Computed values

barium aluminum niobate [Fm-3m] (uniaxial [111] strain of +3%) was studied in GGA-PBEsol, where its lowest zone-centre optic mode frequency (negative when imaginary) equals 120.2 cm^-1, its mean high-frequency relative permittivity equals 4.949, its n_∞ (orientational average) equals 2.225 and its signed birefringence (n_ε − n_ω) equals 0.013.
Within GGA-PBEsol, hafnium niobium titanium carbide (HfNbTi2C4) [Cmmm] is found to have a lowest zone-centre optic mode frequency (negative when imaginary) of 171.1 cm^-1, a total EPC strength λ of 0.439 and an electron mean free path (EMFP) at 300 K of 7.664 nm.
Within GGA-PBEsol, Pd2Cd5Ag [Cmmm] is found to have a lowest zone-centre optic mode frequency (negative when imaginary) of 40.05 cm^-1.
Within PET-OMat-S (machine-learned potential), the Zr-Hf-Ru compound ZrHfRu2 [P4/mmm] is found to have a lowest zone-centre optic mode frequency (negative when imaginary) of 97.05 cm^-1.
Rb2ScAgCl6 [Fm-3m] was studied in HSE06, where its lowest zone-centre optic mode frequency (negative when imaginary) equals -39.43 cm^-1.
Within HSE06, the La-Rh-Ag compound La2Rh2Ag [P2/m] is found to have a lowest zone-centre optic mode frequency (negative when imaginary) of 42.00 cm^-1.
α-nitrogen [Pa-3] (at 3 GPa) was studied in PBEsol+D3(BJ) (remark: doubtful: the result may have an error that comes from the set-up or the analysis), where its lowest zone-centre optic mode frequency (negative when imaginary) equals 10.39 cm^-1.
Within rVV10, ZrS3 [P21/m] (-2% uniaxial strain along [100]) is found to have a lowest zone-centre optic mode frequency (negative when imaginary) of 76.30 cm^-1.